## antiperovskite GaFe3C, collinear AFM, moments changing sign from one (111) plane to the next
r2SCAN results
total magnetic moment per atom: 0.00 μ_B/atom